With GGA-PBE, we obtain for tetragonal GeSi9TaW4 (I4mm, #107) (+0.5% biaxial strain parallel to (001)) a strain component in the direction normal to (001) of -0.191 %.